Computed values

crystal, symmetry, functional, result, measured
ordered In0.2Ga0.8As, I-4, GFN1-xTB (tight binding), G_H 26.97 GPa; VRH Young's modulus 70.35 GPa; c11 90.44 GPa; c12 41.63 GPa; c13 47.24 GPa; c33 85.99 GPa, -
C, Fd-3m, HSE06+BSE, refractive index n at 589 nm with electron-hole interaction 2.400, "refractive index = 2.42 (diamond, at 514.5 nm)"